According to rev-vdW-DF2, the band of the bend of OH bonded to Si (mixed with the Si-O stretch of OH bonded to Si; motion of the slab's own bonds; 2 modes per cell) at the reacting site before the step O-HfI3* + H → O-HfI2* + HI (earlier: HfI4 binds at O-H and loses I as HI) on hydroxylated α-cristobalite SiO2(101) (single silanols, 4.9 OH/nm²) (1.6 nm² surface cell) (remark: not checked against measurements; less sure, as it couples to atoms that were held) has an infrared intensity I⊥ (per cell, field perpendicular to the surface plane) of 77 km/mol.